First-principles data

1. tetragonal Ca2MgAg3Al4 [P-4m2], neutral antisite Al on the Ag sublattice (5-fold site), 30-atom simulation cell: mBEEF mean density of states in a window of roughly ±0.4 eV centred on E_F 0.437 states/eV per atom
2. 1T-titanium(IV) selenide [P-3m1], Lu replacing Ti, with 25% lutetium: r2SCAN+D3(BJ) mean density of states in a window of roughly ±0.4 eV centred on E_F 0.267 states/eV per atom
3. monoclinic WNi4 [C2/m]: SG4 mean density of states in a window of roughly ±0.4 eV centred on E_F 1.017 states/eV per atom
4. hexagonal close-packed elemental rubidium, neutral vacancy, 36-atom simulation cell: r2SCAN mean density of states in a window of roughly ±0.4 eV centred on E_F 0.850 states/eV per atom
5. cubic Cr4GeSe8 [F-43m], neutral Cr vacancy defect, 26-atom simulation cell: LDA mean density of states in a window of roughly ±0.4 eV centred on E_F 0.346 states/eV per atom, spin polarisation near the Fermi level 65.73 %, net μ_spin per cell 16.84 μ_B, maximum site-projected spin moment 3.066 μ_B
6. tetragonal Cs5Hg19 [I4/m]: r2SCAN+SOC mean density of states in a window of roughly ±0.4 eV centred on E_F 0.429 states/eV per atom
7. La6PtSe5 [C2/m], Hf substituting for La (site 1 of 2), 1 in 18: PBEsol mean density of states in a window of roughly ±0.4 eV centred on E_F 0.578 states/eV per atom
8. tetragonal Ba4Sc3O10 [I4/mmm], neutral Ba vacancy defect (9-fold site), 34-atom simulation cell: PBEsol mean density of states in a window of roughly ±0.4 eV centred on E_F 1.070 states/eV per atom